BiAgPdBaSb in P4/nmm, no. 129, periodic 1/1 multilayer | TPSS | near-Fermi-level density of states (DOS, window half-width ≈ 0.4 eV) 0.384 states/eV per atom
PbAlAg<sub>2</sub>La in I4mm, no. 107, periodic 1/1 multilayer | HSE | near-Fermi-level density of states (DOS, window half-width ≈ 0.4 eV) 0.314 states/eV per atom